First-principles data

cubic manganese nickel nitride (Mn₃NiN) (Pm3̄m), uniaxial [001] strain of +0.75% by GGA-PBE -> magnetic moment per atom 1.48 Bohr magnetons per atom
tetragonal SrPbRu₂O₆ (P4/mmm) by LAK -> magnetic moment per atom 0.42 Bohr magnetons per atom